Calculated properties

Al3 Au2 Cu1 Hf3 (space group No. 157), point defect Vac_Al^{0}, 27 atoms per supercell
functional: r²SCAN
mean density of states in a window of roughly ±0.4 eV centred on EF: 0.411 states/eV per atom